compound	symmetry	system	theory	frequency at which the normalised accumulated lattice thermal conductivity reaches 50% [cm-1]	frequency at which the normalised accumulated lattice thermal conductivity reaches 90% [cm-1]
NiAlCr4S8	F-43m, cubic	T = 600 K	DFT-r2SCAN	62	145
cubic CdO2	Pa-3	at 300 K	DFT-r2SCAN	51	150
CrZrSbO6	P42nm, tetragonal	T = 600 K	r2SCAN+U	85	240
Na2CeS3	C2/m, monoclinic	T = 300 K	DFT-r2SCAN	53	132